DFT results

We ran N12 on tetragonal HgPbS2 in P-4m2, no. 115 and found that its average volume per atom is 30.2 Å³ per atom.

We ran DFT-LDA on cubic LiNbOsSi in F-43m, no. 216 and found that its average volume per atom is 13.5 Å³ per atom.